[DFT-PBEsol] AlZr3 (#221), atomic site-swapping disorder, chemical long-range order 0.74 on a scale from 0 for random to 1 for ordered: Fermi-level DOS per atom = 0.94 states/(eV atom), energy per atom relative to the perfect crystal = 0.071 eV/atom
[rev-vdW-DF2] α-cristobalite SiO2(101) surface with 4.9 single silanol groups per nm², band of the O-H stretch of OH bonded to Hf (the highest in wavenumber of 3 such; one mode per cell) at the reacting site before the step Hf-O-H* + Zr(NMe2)4 → Hf-O-Zr(NMe2)3* + HNMe2 (earlier: HfCl4 binds at O-H and loses Cl as HCl, then H2O replaces the grafted group's Cl with OH, releasing HCl (three times)), computational cell 1.6 nm² in area: ⟨d⟩ of the stretching bonds = 0.964 angstrom
[B2GP-PLYP-D3(BJ)//ωB97X-D3(BJ)] the gas-phase dissociative ionization e⁻ + CoCp(C2Me2)(CO) → CoCp(C2Me2) + CO⁺ + 2 e⁻, C2Me2: 2-butyne (remark: not checked against measurements; the double hybrid and the other functionals disagree; a ground state's spin is unsure; spin-contaminated): thermodynamic energy threshold E_thr at 0 K = 16.37 eV
[r²SCAN on HSE06 geometries] silicon, tellurium-indium pair (Te_Si–In_Si), charge 0, spin 1/2, about C3v symmetry, nucleus: Si with 4 Si at 2.35 to 2.36 Å, 5.75 Å from the atom with the most spin, mean of 3 alike (remark: the cell is far too small for this state; the isotropic part lacks core polarization): ²⁹Si Fermi contact term = -22.2 MHz, silicon-29 dipolar hyperfine coupling constant (A∥ − A_iso)/2 = -0.25 MHz
[r²SCAN on HSE06 geometries] monoclinic HfO2 (P21/c), Al on Hf's site next to interstitial Cu, charge +1, spin 1/2, about C1 symmetry, nucleus: Cu with 5 O at 1.90 to 2.30 Å, 1 Al at 2.49 Å and 1 Hf at 2.69 Å, part of the defect and with the most spin: net spin within the atom's Voronoi cell = 0.594 electrons
[r²SCAN-D4/SMD//B3LYP-D4] Si-Si bond oxidation of SiH3-SiH3 (silicon cluster model) by H2O2 in aqueous solution, microsolvated by 4 additional H2O, c(etchant) = 1 mol/L, oxidation in multiple steps (remark: this method missed its lab check; in ωB97M-V/SMD it lies below a neighboring minimum, so is no barrier from that side): free energy of activation from the separated reactants to the first transition state at 25 °C (Si–O bond formation with 2 hydrogen transfers) = 72.7 kJ/mol
[rev-vdW-DF2//r²SCAN+rVV10] (OH + H)/AlN(10-10) (1 OH per top Al site, 1 H per top N site), etch step *Al + *NH + HF(g) + HF(g) → *Al-F + *NH-H + HF(g) (HF splitting its H-F bond over Al and NH, with a second HF as the proton's relay), simulation box with 0.93 nm² in-plane area (remark: not checked against measurements; a higher saddle may lie on the way; other bonds change too; the saddle covers only a later part of the step; the saddle covers only part of the step; the surface is metastable, as it has a lower form): reverse barrier from the adsorbed products = 0.02 eV
[LAK on r²SCAN geometries] mercury-doped InSb (F-43m) with a dopant concentration of 4.5×10²⁰ atoms/cm³ (3.12% of the indium replaced), periodic dopant array, charge state q = 0, cell fixed to the undoped r2SCAN+rVV10 lattice, no SOC (remark: not checked against measurements): EV − EF = 0.191 eV, εc − εF = 0.471 eV